We ran PBEsol on randomly distributed substitutional W on Ni sites in cubic nickel disilicide [Fm-3m] (c = 12.1/100 per lattice site, or 36% relative to Ni sites only) (remark: many defects may have changed form on relaxing; a cell changed shape, which a film might not allow; not fully relaxed) and found that its shortest distance from W to the nearest W is 2.94 Å, its shortest distance from W to the nearest Ni is 2.88 Å, its shortest distance from W to the nearest Si is 2.35 Å, its shortest distance from Ni to the nearest Ni is 2.82 Å, its shortest distance from Ni to the nearest Si is 2.14 Å and its shortest distance from Si to the nearest Si is 2.27 Å.